Within rev-vdW-DF2, one titanium atom incorporated on the niobium sublattice of NbSi2 at 0.7 Å below the silicon-terminated (10-12) face is found to have a minimum Ti–Nb interatomic distance of 3.23 Å.